formula, case, functional, remark, result
reaction Ru(tmm)(CO)3* → Ru(tmm)(CO)2* + CO* on Al-terminated RuAl(100), tmm: trimethylenemethane, r2SCAN+rVV10//rev-vdW-DF2, this method puts whole depositions too far uphill; a bond is so stretched that an adsorbate may be little more than its pieces, reaction energy (each species adsorbed separately) -1.40 eV
bare (100) face of TiN, "reaction [C2H3O2]* + MoF6 → F* + [C2H3O2]MoF5* at a full inhibitor layer of acetic acid (bound by AcOH → C2H3O2* + ½ H2; 5.6 per nm²), 1.78 nm² surface unit cell", r2SCAN+rVV10, not checked against measurements, reaction energy (from the separated reactants to the adsorbed products) -1.74 eV
otherwise clean pseudomorphic Si0.5Ge0.5(001)-2×1 on Si (−2.0% in-plane strain), "reaction H* + H* → H2(g) (recombinative desorption) at neighbouring atoms of two dimers in one row (Si-H and Si-H), surface cell area 2.36 nm²", HSE06-D3(BJ)//r2SCAN+rVV10, not checked against measurements; its electronic state is in doubt; one random arrangement of the alloy, "reaction energy (to the separated products) 1.70 eV; reaction energy (to the adsorbed products, before desorption) 1.79 eV"
"amorphous MoO3 with 4.1 OH per nm² (a model of molybdenum's native oxide), carrying the product of Mo(CO)6 → Mo(CO)5* + CO", "reaction Mo(CO)5* + H2 → Mo(CO)4(H2)* + CO, 1.46 nm² surface unit cell", rev-vdW-DF2//r2SCAN+rVV10, not checked against measurements; its electronic state is in doubt; one patch of a glass that a learned potential made; the precursor's own reaction is doubtful, reaction energy (from the separated reactants to the separated products) 0.98 eV
H–O bond scission of OH* to H* + O* over Ir(211), -, RPBE//rev-vdW-DF2, not checked against measurements, reaction energy (each species adsorbed separately) -0.27 eV
Rh(acac)(CO)* dissociation on Rh(111) (forming Rh(CO)* + acac*), acac: acetylacetonate, rev-vdW-DF2, this method puts whole depositions too far uphill, reaction energy (each species adsorbed separately) 0.49 eV
SiH2Cl2* dissociation to SiH2Cl* + Cl* at the (110) surface of molybdenum, -, r2SCAN+rVV10//rev-vdW-DF2, not checked against measurements, reaction energy (each species adsorbed separately) -1.01 eV
clean (0001) facet of Ru, "reaction Ru(tmm)(CO)3 → Ru(tmm)(CO)2* + CO* (Ru(tmm)(CO)3 = tricarbonyl(trimethylenemethane)ruthenium) at a full inhibitor layer of thiophene (bound by thiophene → C4H4S*; 2.5 per nm²), 1.57 nm² surface unit cell", optB88-vdW//r2SCAN+rVV10, not checked against measurements, reaction energy (from the separated reactants to the adsorbed products) -1.50 eV